{"formula": "monoclinic intermetallic TiNbMo2", "sg": "C2/m, #12", "xc": "GGA-PBEsol", "density of electronic states g(E) within roughly 0.2 eV on either side of the Fermi level [states/eV per atom]": 1.086, "Fermi velocity averaged over the Fermi surface [10⁵ m/s]": 4.669}
{"formula": "rhombohedral hafnium vanadium nitride Hf3V2N5", "sg": "R-3m, #166", "xc": "GGA-PBE", "density of electronic states g(E) within roughly 0.2 eV on either side of the Fermi level [states/eV per atom]": 0.510, "spin polarisation near the Fermi level [%]": 21.38, "largest local magnetic moment (spin contribution) [μ_B]": 0.678}